Calculated properties

TiLu₂MgO₆ (R-3); GGA-PBEsol; Debye temperature from elastic constants: 466.4 K
H-LaBO3 (P21/m); r2SCAN meta-GGA; Debye temperature from elastic constants: 424.2 K
NbAl₃O₇ (Cmcm); B3LYP; Debye temperature from elastic constants: 604.0 K
TaAlBa₂O₆ (Fm-3m); r2SCAN meta-GGA; Debye temperature from elastic constants: 528.7 K